Calculated properties

crystal, symmetry, case, theory, result
GeSiCSn, "Pmn21, orthorhombic", uniaxial [001] strain of +2%, PBEsol+D3(BJ), strain energy 2.450 meV per atom; uniaxial normal stress (compression negative) 2.203 GPa
In3Ga5N8, Pm, +1.5% biaxial strain in the (001) plane, GFN1-xTB (tight binding), strain energy 3.412 meV per atom; average in-plane stress (σxx + σyy)/2 (tensile > 0) 2.467 GPa